Calculated properties

C6H6N2O2S (P-1); MACE-MPA-0+D3(BJ) (machine-learned potential); formation energy per atom -0.3 eV atom⁻¹